DFT results

orthorhombic SnAu$_3$La$_3$Mg$_2$ (Amm2), (010)-oriented surface, 19.6 Å thick
functional: HISS
E$_{vac}$ − E$_F$: 3.08 eV

monoclinic BiO$_2$ (C2/c), (110)-oriented surface, 5.9 Å thick
functional: DFT-PBEsol
E$_{vac}$ − E$_F$: 5.62 eV

tetragonal Au$_3$Hf$_2$ (P4/nmm), (100)-oriented surface, 5.3 Å thick
functional: DFT-HSE06
E$_{vac}$ − E$_F$: 3.97 eV

tetragonal AuCo$_2$Hf$_2$ (P4/mbm), (100)-oriented surface, 6.9 Å thick
functional: DFT-r2SCAN
E$_{vac}$ − E$_F$: 3.70 eV

PtBi2Se (R-3m), (11-20) surface, 7.9 Å film
functional: r²SCAN+SOC
E$_{vac}$ − E$_F$: 4.43 eV

BaV2CoO8 (P-3), (10-10) surface, 8.9 Å film
functional: DFT-PBEsol
remark: doubtful
E$_{vac}$ − E$_F$: 6.73 eV

EuIrSn2 (Cmcm), (001) surface, 7.5 Å film
functional: DFT-HSE06
E$_{vac}$ − E$_F$: 3.98 eV

CaY2O2 (I4/mmm), (100) surface, 5.8 Å film
functional: DFT-r2SCAN
E$_{vac}$ − E$_F$: 2.47 eV